Computed values

[GGA-PBEsol] Ag2Zn5Al (Pbam, #55): formation enthalpy = 0.00 eV/atom
[GGA-PBEsol] CrMn2Fe (Fm-3m, #225) (remark: doubtful): formation enthalpy = 0.03 eV/atom
[LDA+SOC] U2Zr (P6/mmm, #191): formation enthalpy = 0.09 eV/atom
[PET-OMat-S (machine-learned potential)] Ag2TiBr6 (R-3, #148) (remark: doubtful: it includes the strain energy of another functional's geometry): formation enthalpy = -0.91 eV/atom
[HSE] La2FeAlO6 (P4/mmm, #123) (remark: doubtful: it includes the strain energy of another functional's geometry): formation enthalpy = -3.03 eV/atom
[r²SCAN] In3AuAl3Ge2 (P-62m, #189): formation enthalpy = 0.00 eV/atom
[GGA-PBEsol] Y5OSe4 (I4/m): formation enthalpy = -1.96 eV/atom
[OFR2] La5Cu4Al (P4/mmm) (remark: doubtful: it includes the strain energy of another functional's geometry): formation enthalpy = -0.17 eV/atom
[GGA-PBEsol] TaHfW2 (Fm-3m): formation enthalpy = 0.05 eV/atom
[GGA-PBEsol] Sn3SeTe2 (P-3m1, #164), P-3m1 chemical order, 17% hetero-pairs: formation enthalpy = -0.34 eV/atom
[r²SCAN] Ta3Ir4Ag (P4/mmm, #123): formation enthalpy = -0.41 eV/atom
[RPA@PBEsol] Ti2Ni6B (Fm-3m) (remark: doubtful: it includes the strain energy of another functional's geometry): formation enthalpy = -0.28 eV/atom
[r²SCAN] Hg2Mg5S4Se3 (R3m, #160): formation enthalpy = -1.17 eV/atom
[MACE-MPA-0+D3(BJ) (machine-learned potential)] AgSbS2 (Pnma): formation enthalpy = -0.26 eV/atom [measured: AgSbS2 (phase not stated): formation enthalpy = -0.267 eV/atom (298 K, EMF)]
[RPA@r²SCAN] NTe (Cmcm, #63): formation enthalpy = 1.00 eV/atom
[HSE06+D3(BJ)] HfPtTe4 (C2/m, #12) (remark: doubtful: it includes the strain energy of another functional's geometry): formation enthalpy = -0.57 eV/atom
[rev-vdW-DF2] Co2Ga3 (P-3m1, #164) (remark: doubtful: it includes the strain energy of another functional's geometry): formation enthalpy = -0.26 eV/atom
[rev-vdW-DF2] ordered W0.5Mo0.5Se0.25Te1.75 (P3m1, #156): formation enthalpy = -0.20 eV/atom
[MS-B86bl] Ru5Mn3 (I4/mmm, #139) (remark: not the ground state; doubtful: it includes the strain energy of another functional's geometry): formation enthalpy = 0.09 eV/atom
[GGA-PBEsol] Mn2Pd4InP (R-3m, #166): formation enthalpy = -0.28 eV/atom
[MACE-MPA-0 (machine-learned potential)] NbMnIrAl (F-43m, #216): formation enthalpy = -0.50 eV/atom
[r²SCAN+rVV10] BaMg2Au3 (P4/mmm): formation enthalpy = -0.56 eV/atom
[HSE] V2Mn3CoSn2 (R3m, #160): formation enthalpy = 0.54 eV/atom
[SG4] CuHg2AlSe4 (Cm, #8): formation enthalpy = -0.32 eV/atom
[rev-vdW-DF2] Sc2CI2 (P-3m1, #164): formation enthalpy = -1.19 eV/atom
[revTPSS] KSn2As2 (R-3m, #166) (remark: doubtful: it includes the strain energy of another functional's geometry): formation enthalpy = -0.34 eV/atom
[MS0] Ba2Hf13O22 (Cmce, #64) (remark: doubtful: it includes the strain energy of another functional's geometry): formation enthalpy = -3.14 eV/atom
[HSE] Zr2MnPt9 (P4/mmm, #123): formation enthalpy = -1.04 eV/atom
[MACE-MPA-0+D3(BJ) (machine-learned potential)] Cs3BiBr6 (Fm-3m): formation enthalpy = -1.64 eV/atom
[HSE] GdCuAl4Ge2 (R-3m, #166) (remark: doubtful: it includes the strain energy of another functional's geometry): formation enthalpy = -0.38 eV/atom
[LAK] SrLa2Ag3Au3 (P-62m, #189) (remark: doubtful: it includes the strain energy of another functional's geometry): formation enthalpy = -0.56 eV/atom
[vdW-DF2] In2Ga2SnO8 (C2/m, #12) (remark: doubtful: it includes the strain energy of another functional's geometry): formation enthalpy = -1.68 eV/atom